Simulation summary

V_O near the interfaces of SiO2 on the two polar faces of 4H-SiC (5.0 Å into the amorphous SiO2 from interface 1, the Si face, (0001), of 4H-SiC against SiO2, at a site bonded to 2 Si) was studied in HSE06 (remark: one site in one model; one charge is only metastable; this method missed its lab check), where its +2/0 CTL referenced to the 4H-SiC VBM equals -0.02 eV, its ε(+2/0) relative to the conduction band minimum of 4H-SiC, measured downward equals 3.16 eV, its Et − Ev (+2/0), a-SiO2 equals 2.34 eV, its separation between the amorphous SiO2 conduction-band edge and the +2/0 trap level, EC − Et equals 5.13 eV, its +1/0 CTL referenced to the 4H-SiC VBM equals -0.62 eV and its ε(+1/0) relative to the conduction band minimum of 4H-SiC, measured downward equals 3.76 eV.